- ordered Ge$_{0.75}$Si$_{0.25}$ (Pmma, no. 51), (010) biaxial strain, ε = -1.5%: GFN1-xTB (tight binding) energy relative to the unstrained structure 4.551 meV/atom, average in-plane stress (tensile positive) -1.991 GPa
- W$_{3}$NbC$_{2}$N$_{2}$ (Pmm2, no. 25): DFT (LDA) density of states within about 0.2 eV of the Fermi energy 0.257 states/eV per atom
- CaBe$_{2}$As$_{2}$ (P$\bar{3}$m1, no. 164): DFT-PBEsol c$_{33}$ 147.2 GPa, c$_{44}$ 36.23 GPa, Poisson's ratio from the Hill-averaged bulk and shear moduli 0.233, aggregate compressional wave velocity V$_{P}$ 5.921 km s⁻¹, aggregate shear-wave velocity V$_{S}$ 3.493 km s⁻¹, θ$_{D}$ from the mean sound velocity 445.5 K
- Cu2YBiO6 (R3): DFT-PBEsol volume 11 Å3/atom
- TaWMo$_{4}$ (Cmmm, no. 65): DFT-PBEsol density of states within about 0.2 eV of the Fermi energy 0.489 states/eV per atom
- InGa$_{2}$N$_{3}$ (I$\bar{4}$m2, no. 119), +1.5% [001] uniaxial strain: DD-RSH-CAM (remark: doubtful: the k-mesh, or the interpolation on it, may be too coarse) calculated smallest direct gap 1.749 eV
- Zn2Cu (P4/nmm), -2.4% biaxial strain in the (001) plane: PET-OMat-S (machine-learned potential) volume 14 Å3/atom
- SrCaZr2N4 (P4mm), on the lattice of SrCaTi2N4: hybrid DFT (HSE06) calculated smallest direct gap 2.156 eV